Computed values

Compound, System, Method, Remark, Result
bare p(2x2) Si(100) slab with buckled Si–Si dimers, "band of the umbrella of CH3 bonded to Si (3 modes per cell) at the reacting site after the step SiMe3Cl → SiMe3* + Cl*, lateral cell size 1.2 nm²", rev-vdW-DF2, the product may have lower forms, intensity-weighted ⟨ν̃_harm⟩ 1222 cm⁻¹
OH-terminated amorphous SiO₂ (4.1 OH nm⁻²), "band of the Si-O stretch of OH bonded to Si (mixed with the bend of OH bonded to Si; motion of the slab's own bonds; the higher in wavenumber of 2 such; one mode per cell) at the reacting site after the step O-H* + HfCl4 → O-HfCl3* + HCl, lateral cell size 1.5 nm²", PBEsol, "such values missed their lab check in r2SCAN+rVV10; one small patch, and a learned potential made the glass; the product may have lower forms", harmonic normal-mode frequency 1051 cm⁻¹